r2SCAN meta-GGA run on orthorhombic MoSiB(1 3 0) surface (space group Cmcm) finished: work function = 4.7 eV
r2SCAN+U+rVV10 run on trigonal Mn2Ga2S5 (space group P-3m1) finished: density = 3.78 g/cm³, energy above competing phases = 12 meV/atom [experiment: density = 3.73 g/cm³ (trigonal)]
r2SCAN meta-GGA run on monoclinic Sr4Nb5O15 (space group C2/c) finished: volume = 13 Å³ per atom
G0W0 with spin-orbit coupling run on Mg2HgTe3 (space group Cc) finished: calculated band gap = 2.3 eV